First-principles data

PBEsol run on Co1 Sb2 U1 (P4/nmm, #129) finished: f → unoccupied band transition energy within Hubbard-I = 0.0 eV
PBEsol run on Np1 O1 Se1 (P4/nmm, #129) finished: f → unoccupied band transition energy within Hubbard-I = 6.5 eV